DFT results

K2CeYTe4 (space group P2/m) was studied in r2SCAN+rVV10, where its nearest neighbours (Y–Te) equals 3.11 Å, its nearest neighbours (Ce–Te) equals 3.19 Å and its nearest neighbours (K–Te) equals 3.46 Å. ZnAuSr₂N (space group P2₁/m, no. 11) was studied in r2SCAN meta-GGA, where its nearest neighbours (Zn–N) equals 1.91 Å, its nearest neighbours (Sr–N) equals 2.54 Å and its nearest neighbours (Au–Zn) equals 2.56 Å. BiMn2Se4 (space group Cmcm) was studied in r2SCAN meta-GGA, where its nearest neighbours (Mn–Se) equals 2.53 Å and its nearest neighbours (Bi–Se) equals 2.85 Å. Within r2SCAN meta-GGA, Ta4CSe5 (space group C2/m) is found to have a nearest neighbours (Ta–C) of 2.09 Å and a nearest neighbours (Ta–Se) of 2.57 Å. Within r2SCAN+rVV10, Pb₂Cl₃F (space group C2/m, no. 12) is found to have a nearest neighbours (Pb–F) of 2.48 Å and a nearest neighbours (Pb–Cl) of 2.83 Å. Within r2SCAN+rVV10, LaPb₂NaSe₄ (space group P2/m, no. 10) is found to have a nearest neighbours (La–Se) of 2.98 Å, a nearest neighbours (Na–Se) of 2.99 Å and a nearest neighbours (Pb–Se) of 3.07 Å. Within r2SCAN+rVV10, C₁₀H₁₂CuN₄O₆S₂ (space group P-1, no. 2) is found to have a nearest neighbours (C–S) of 1.72 Å and a nearest neighbours (Cu–O) of 1.93 Å. Within r2SCAN+U, PuCoSrO₆ (space group P-31c, no. 163) is found to have a nearest neighbours (Co–O) of 1.92 Å, a nearest neighbours (Pu–O) of 2.00 Å and a nearest neighbours (Sr–O) of 2.51 Å. NaPHSe₃ (space group C2/m, no. 12) was studied in r2SCAN meta-GGA, where its nearest neighbours (H–Se) equals 1.76 Å, its nearest neighbours (P–Se) equals 2.13 Å and its nearest neighbours (Na–Se) equals 2.96 Å. CuPd₂Ca₂ (space group Immm, no. 71) was studied in r2SCAN meta-GGA, where its nearest neighbours (Pd–Cu) equals 2.56 Å and its nearest neighbours (Ca–Pd) equals 2.96 Å. Sr2NiTaO6 (space group I4/m) was studied in r2SCAN+U, where its nearest neighbours (Ni–O) equals 1.90 Å, its nearest neighbours (Ta–O) equals 1.97 Å and its nearest neighbours (Sr–O) equals 2.64 Å. Within r2SCAN meta-GGA, Ti₄CAs₂P (space group P-3m1, no. 164) is found to have a nearest neighbours (Ti–C) of 2.24 Å, a nearest neighbours (Ti–P) of 2.41 Å and a nearest neighbours (Ti–As) of 2.58 Å. Within r2SCAN+rVV10, BiPr₃Cs₄S₈ (space group R-3m, no. 166) is found to have a nearest neighbours (Bi–S) of 2.87 Å, a nearest neighbours (Pr–S) of 2.88 Å and a nearest neighbours (Cs–S) of 3.48 Å. Within r2SCAN meta-GGA, Pt₂FeTa (space group P4/mmm, no. 123) is found to have a nearest neighbours (Pt–Pt) of 2.74 Å and a nearest neighbours (Ta–Fe) of 2.74 Å. InAgSc (space group P-6m2, no. 187) was studied in r2SCAN meta-GGA, where its nearest neighbours (Ag–In) equals 2.74 Å and its nearest neighbours (Sc–Ag) equals 3.17 Å. Within r2SCAN meta-GGA, TcLiF₅ (space group C2/c, no. 15) is found to have a nearest neighbours (Li–F) of 1.85 Å and a nearest neighbours (Tc–F) of 1.92 Å. MoRu3 (space group Pmmn) was studied in r2SCAN meta-GGA, where its nearest neighbours (Mo–Ru) equals 2.67 Å and its nearest neighbours (Ru–Ru) equals 2.67 Å. C10H13NO2S (space group P-1) was studied in r2SCAN+rVV10, where its nearest neighbours (H–N) equals 1.02 Å, its nearest neighbours (C–H) equals 1.08 Å, its nearest neighbours (C–C) equals 1.33 Å and its nearest neighbours (O–S) equals 1.44 Å. NpBiY₂O₈ (space group Cmmm, no. 65) was studied in r2SCAN meta-GGA, where its nearest neighbours (Np–O) equals 2.03 Å, its nearest neighbours (Bi–O) equals 2.14 Å and its nearest neighbours (Y–O) equals 2.22 Å. Within r2SCAN meta-GGA, ScAc₃P₂N₆ (space group P-3m1, no. 164) is found to have a nearest neighbours (P–N) of 1.68 Å, a nearest neighbours (Sc–N) of 2.20 Å and a nearest neighbours (Ac–N) of 2.68 Å. K2DyBiTe4 (space group P2/m) was studied in r2SCAN+rVV10, where its nearest neighbours (Dy–Te) equals 3.09 Å, its nearest neighbours (Bi–Te) equals 3.14 Å and its nearest neighbours (K–Te) equals 3.47 Å. Mg3Au4Ga7 (space group C2/m) was studied in r2SCAN meta-GGA, where its nearest neighbours (Au–Ga) equals 2.50 Å, its nearest neighbours (Ga–Ga) equals 2.76 Å and its nearest neighbours (Mg–Au) equals 2.87 Å. Within r2SCAN meta-GGA, Sn₇AuHf₁₀ (space group P-31m, no. 162) is found to have a nearest neighbours (Hf–Au) of 2.83 Å, a nearest neighbours (Hf–Sn) of 2.84 Å and a nearest neighbours (Hf–Hf) of 2.93 Å. Ba2Cu (space group C2/m) was studied in r2SCAN meta-GGA, where its nearest neighbours (Cu–Cu) equals 2.52 Å and its nearest neighbours (Ba–Cu) equals 3.28 Å.